Mn-Co-Ni compound MnCo4Ni3 in P-4m2
functional: SCAN
remark: doubtful: it includes the strain energy of another functional's geometry
heat of formation: -0.05 eV per atom

Na4Eu2SnP4 in Cc
functional: PBE+U
heat of formation: -0.63 eV per atom

manganochromite (MnCr2O4)
functional: GGA-PBEsol
heat of formation: -1.84 eV per atom

Ir-Ga compound Ir3Ga in P63/mmc
functional: GGA-PBE
heat of formation: -0.03 eV per atom

BaAl2HfO6 (barium aluminum hafnium oxide) in I-42m
functional: GGA-PBEsol
heat of formation: -3.05 eV per atom

LiV2O5 in Pmmn
functional: GGA-PBEsol
heat of formation: -2.40 eV per atom

Y2ZrO5 (yttrium zirconium oxide) in C2/c
functional: SCAN
remark: doubtful: it includes the strain energy of another functional's geometry
heat of formation: -3.88 eV per atom

Mn-Fe-Co-Ni compound MnFeCo3Ni3 in R-3m
functional: GGA-PBEsol
heat of formation: -0.01 eV per atom

InB6P2Sb5 in R3m
functional: MACE-MPA-0 (machine-learned potential)
heat of formation: 0.25 eV per atom

delta-TaN in Fm-3m
functional: r²SCAN
heat of formation: -0.97 eV per atom
measured: TaN (hexagonal): formation enthalpy -251 kJ/mol (298 K)

SbGaAs2 in Pm
functional: PET-OMAD-S (machine-learned potential)
heat of formation: 0.01 eV per atom

Bi3AsS3 in R3m
functional: GGA-PBEsol
heat of formation: -0.08 eV per atom

SrCaNb2O6 (strontium calcium niobium oxide) in I-42m
functional: GGA-PBEsol
heat of formation: -2.94 eV per atom

LaRu3As2 (lanthanum ruthenium arsenide) in P6/mmm
functional: MACE-MPA-0 (machine-learned potential)
heat of formation: -0.48 eV per atom

AlFeO3 (aluminum iron oxide) in R3c
functional: SCAN
remark: not the ground state; doubtful: it includes the strain energy of another functional's geometry
heat of formation: -2.51 eV per atom

WVO4 (tungsten vanadium oxide) in I-4m2, started as I-4m2
functional: GGA-PBE
heat of formation: -2.08 eV per atom

ZrMn6Ge6 (zirconium manganese germanide) in P6/mmm
functional: GGA-PBE
heat of formation: -0.30 eV per atom

MoW3Te8 (molybdenum tungsten telluride) in Imm2
functional: r²SCAN
remark: doubtful: it includes the strain energy of another functional's geometry
heat of formation: -0.13 eV per atom

Ba2Hf2SiCl5 in Immm
functional: vdW-DF2
remark: doubtful: it relaxed to a cell whose proportions differ from the given one's by over 8%
heat of formation: -1.83 eV per atom

perovskite BaSnO3, started as Amm2
functional: TPSS
remark: doubtful: it includes the strain energy of another functional's geometry
heat of formation: -2.27 eV per atom

Al2B2N3P in P3m1
functional: PET-OMat-S (machine-learned potential)
heat of formation: -0.80 eV per atom

Cd3Zn2O5 (cadmium zinc oxide) in I4/mmm
functional: MACE-MPA-0 (machine-learned potential)
heat of formation: -1.22 eV per atom

WMoN2Br2 in P-6m2
functional: vdW-DF-cx
heat of formation: -0.13 eV per atom

Hf3W3Al2C4 (hafnium tungsten aluminum carbide) in P3m1
functional: SCAN
heat of formation: -0.49 eV per atom

Ga8N5P3 in P3m1
functional: PBE+D3(BJ)
heat of formation: 0.08 eV per atom

NiMn2S4 (nickel manganese sulfide) in Fd-3m
functional: GGA-PBEsol
heat of formation: -0.67 eV per atom

PbCdTe2 (lead cadmium telluride) in C2/m
functional: r²SCAN
remark: doubtful: it includes the strain energy of another functional's geometry
heat of formation: -0.45 eV per atom

GeSi5 in P3m1
functional: revTPSS
heat of formation: 0.01 eV per atom

Al4GeSiS10 in Pmn21
functional: PET-OMat-S (machine-learned potential)
heat of formation: -0.73 eV per atom

MoNbS4 (molybdenum niobium sulfide) in Cmmm
functional: GGA-PBEsol
heat of formation: -0.77 eV per atom

K2Mn2Ta4O13 (potassium manganese tantalum oxide) in C2/m
functional: PBE+U
heat of formation: -2.99 eV per atom

Na3B2V3O12 in P31m
functional: PBE+U
heat of formation: -2.40 eV per atom